HSE06 gives Ag4BrCl3 (space group Pm-3m, No. 221) (remark: doubtful: it includes the strain energy of another functional's geometry) an energy relative to the composition-weighted average of AgBr and AgCl in their Fm-3m forms of 3.782 meV per atom.